Calculated properties

r2SCAN + SOC run on YBi2O4Cl (P4/mmm) finished: undoped Seebeck coefficient (a, 900 K) = -617 μV/K, undoped Seebeck coefficient (c, 900 K) = -479 μV/K
r2SCAN run on tetragonal Ba3Bi2O6 (#139) finished: percent change of axes for 1 percent of volume (a) = 0.30, percent change of axes for 1 percent of volume (c) = 0.40